Simulation summary

r2SCAN run on InCo6Ti5 (space group Cmmm, #65) finished: shear modulus = 95 GPa, elastic modulus (E) = 238 GPa
HSE06 run on Ag2Sr5O8 (space group I4/mmm, #139), temperature: 300 finished: lattice contribution to the thermal conductivity at room temperature, maximum over all directions (Boltzmann transport, HSE06) = 4.52 W/mK, average lattice thermal conductivity without isotope scattering at room temperature from the Boltzmann transport equation using HSE06 = 4.02 W/mK, Γ_4ph/Γ_total of heat-carrying modes (300 K, BTE, HSE06) = 10.3 %, phonon MFP at 50% of cumulative κL at room temperature from the HSE06 Boltzmann transport equation = 12.1 nm, phonon thermal conductivity along a at room temperature from the BTE with HSE06 force constants = 3.76 W/mK, lattice thermal conductivity along the b axis at room temperature from the Boltzmann transport equation with HSE06 = 3.76 W/mK
r2SCAN run on Zn2Cu6Ca3 (space group Im-3m, #229) finished: spectral width of the hyperbolic region = 0.00 eV, C* (CIE L*C*h) = 11, lightness in CIE L*a*b* colour space = 83, color coordinate a* = 3, b* = 10, lowest of the three principal plasma energies = 4.34 eV
r2SCAN+U run on Gd7Ti8O26 (space group P1) finished: cell volume per atom = 13.0 Å^3/atom
r2SCAN+rVV10 run on barium hexagallate (BaGa12O19), (10-13) facet (remark: may be polar) finished: surface energy = 2.09 J m-2
r2SCAN run on K2LiInF6 (space group Fm-3m) finished: r2SCAN electronic dielectric constant = 2.11
revTPSS run on Al4CoSr (space group Pmma, #51) finished: cell volume per atom = 18.4 Å^3/atom
Slack's formula on r2SCAN's elastic constants run on silver(III) oxide (space group Fdd2, #43) finished: phonon thermal conductivity at room temperature (Slack model) = 2.7 W/mK
the Bethe-Salpeter equation for an X-ray absorption spectrum (on r2SCAN's bands) run on ZnMg4O5 (space group C2/m, #12) (remark: at one of O's 3 sites) finished: O K-edge XANES first-peak cross section (BSE) = 2.07 Mb
r2SCAN run on AlLa3O (space group Pm-3m, #221), (111) facet finished: surface energy = 1.05 J m-2
r2SCAN run on V5C2 (space group P-1, #2), (011) facet finished: surface energy = 3.07 J m-2
r2SCAN run on Ba11Cd8Bi14 (space group C2/m) finished: shear modulus = 15 GPa, elastic modulus (E) = 39 GPa
HSE06 run on YGd3O6 (space group R-3, #148) finished: calculated smallest direct gap = 5.52 eV
r2SCAN run on CdMgSi2P4 (space group I-4, #82) finished: crystallographic density Dx = 3.13 g cm⁻³, decomposition energy ΔEd (compound minus competing phases) = -2 meV per atom, E_coh per atom = 3.62 eV/atom
r2SCAN+rVV10 run on SnSbSe3 (space group R3m) finished: signed spin polarisation of the current (majority +, minority −) = 0.00 %, √⟨v_F²⟩ = 4.05 10⁵ m/s, lowest Drude plasma frequency in any crystal direction = 2.97 eV, ρλ product = 22.1 10⁻¹⁶ Ω m², resistivity times electron mean free path along the axis where the product is smallest = 21.3 10⁻¹⁶ Ω m², resistivity–mean free path product along the least favorable axis = 23.8 10⁻¹⁶ Ω m²
Boltzmann equation in r2SCAN+U run on Fe4Y2Ba6O15 (space group P2/c, #13) (remark: without scattering by spins) finished: orientation-averaged phonon thermal conductivity at room temperature from r²SCAN+U Boltzmann transport calculations = 1.43 W/mK
r2SCAN+U run on V2La5O12 (space group C2, #5) (remark: without scattering by spins) finished: lattice thermal conductivity along the a axis at room temperature from the Boltzmann transport equation with r2SCAN+U = 2.50 W/mK, κ_lat,b (300 K, BTE, r²SCAN+U) = 2.39 W/mK, κL along c at room temperature (r2SCAN+U, phonon BTE) = 2.01 W/mK, maximum directional κL at room temperature from the r2SCAN+U phonon Boltzmann transport equation = 2.65 W/mK, r2SCAN+U BTE mean phonon thermal conductivity at room temperature neglecting phonon-isotope scattering = 2.34 W/mK
r2SCAN run on Pd8Co3 (space group C2/m, #12), (113) facet finished: work function φ = 4.91 eV
r2SCAN+rVV10 run on HgCsBr3 (space group P3_121, #152), (01-11) facet finished: surface energy = 0.22 J m-2
r2SCAN run on Ni3Si4 (space group R-3m, #166) finished: bulk modulus K = 175 GPa
G0W0 with the Wannier-Mott model (from r2SCAN) run on Ga2MgGeN4 (space group Pmn2_1, #31) (remark: with the binding by the Wannier-Mott model) finished: calculated optical energy gap from BSE on top of G0W0 = 3.91 eV
r2SCAN+rVV10 with independent particles and HSE06's gap, where absorption reaches 1 per μm run on chalcopyrite CuBSe2 (space group I-42d, #122), gap: HSE06, wavelength: 589, thickness: 500 (remark: 0.71 eV above the gap) finished: photon energy at α = 1 × 10⁴ cm⁻¹ = 3.07 eV
r2SCAN run on GaNiTb (space group Pnma, #62), (210) facet, spin-restricted finished: surface energy = 1.37 J m-2
r2SCAN run on CdCu2SiTe3S (space group Cm, #8) finished: shear modulus = 25 GPa, elastic modulus (E) = 66 GPa